Calculated properties

Zr3N2 (R-3m, No. 166)
functional: AM05
remark: doubtful: the average over energy may be far from the value at the Fermi level itself, and can even change the other way
electronic DOS in a window of about ±0.2 eV centered on the Fermi energy: 0.558 states/eV per atom

Hf2AsP (R3m, No. 160)
functional: TASK
electronic DOS in a window of about ±0.2 eV centered on the Fermi energy: 0.110 states/eV per atom